Computed values

| Formula | Symmetry | System | Functional | Remark | Binding energy to the dislocation in charge state -1 (positive = attractive) [eV] |
|---|---|---|---|---|---|
| GaAs | F-43m | Ni on Ga's site at the As core of the Frank partial of vacancy type, Burgers vector 1/3⟨111⟩, line along ⟨110⟩, fault plane (111), lowest core structure found, one defect per 16.0 Å of line | HSE06 on r2SCAN geometries | the same calculation in r2SCAN missed its lab check in Si; includes the potential of a charged line, which depends on the cell | 0.44 |